DFT results

r2SCAN+rVV10 run on chalcopyrite CuInS2 in I-42d, (101)-oriented surface finished: surface energy γ = 0.68 J/m2
r2SCAN run on orthorhombic Zr3Ni intermetallic in Pnma, (021)-oriented surface, nonmagnetic calculation finished: surface energy γ = 1.93 J/m2
r2SCAN run on triclinic barium strontium carbide (BaSrC3) in P-1 finished: theoretical energy gap = 0.63 eV
r2SCAN+rVV10 run on tetragonal cadmium beryllium telluride (CdBeTe2) in I-42d finished: crystallographic density D_x = 5.63 g/cm³, decomposition energy ΔE_d (compound minus competing phases) = 18 meV per atom, energy of cohesion = 3.03 eV atom⁻¹
r2SCAN run on trigonal magnesium tin telluride (Mg2Sn5Te8) in P-3m1, (01-16)-oriented surface finished: E_vac − E_F = 4.87 eV
r2SCAN run on BaSc2RuGe in P4/nmm finished: formation enthalpy = -0.74 eV atom⁻¹
r2SCAN+rVV10 run on tetragonal KTh2ONF4 in I-4m2 finished: formation enthalpy = -3.74 eV atom⁻¹
r2SCAN+rVV10 run on Pd4Pt2Au3Bi in I4/mmm, (116) surface finished: E_vac − E_F = 4.91 eV
r2SCANh run on rhombohedral magnesium tungsten oxide (Mg3WO6) in R-3 finished: mean atomic volume = 10.8 Å³/atom
r2SCAN+U run on orthorhombic manganese scandium oxide (MnSc2O4) in Cmcm finished: shear modulus = 39 GPa, Young's modulus E = 108 GPa
r2SCAN+rVV10 run on Lu2ZnSe4 in P63mc finished: shear modulus = 29 GPa, Young's modulus E = 75 GPa
r2SCAN run on CoRuAlSi in F-43m finished: site magnetic moment (max.) = 0.56 Bohr magnetons, magnetic polarization J = 0.00 T, modulus of the electron spin polarization P(E_F) = 0.00 %, energy of the lowest non-ferromagnetic order relative to the ferromagnetic state = -17 meV per magnetic atom
r2SCAN run on triclinic sodium aluminum oxide (Na3AlO3) in P-1 finished: crystallographic density D_x = 2.58 g/cm³, energy of cohesion = 4.41 eV atom⁻¹
r2SCAN run on tetragonal copper mercury gallium sulfide (CuHg2GaS4) in I-4, (110)-oriented surface finished: surface energy γ = 0.53 J/m2
r2SCAN run on triclinic nickel rhodium oxide (Ni17Rh2O20) in P-1 finished: theoretical energy gap = 1.36 eV
r2SCAN run on Hf5Ta3W4C12 in C2/m finished: shear modulus = 223 GPa, Young's modulus E = 543 GPa